Calculated properties

Calculations on YNi4SnAl2 [R-3m] with HSE yield a wavenumber of the lowest-lying optical phonon at the Brillouin zone centre (negative if imaginary) of 83.62 1/cm.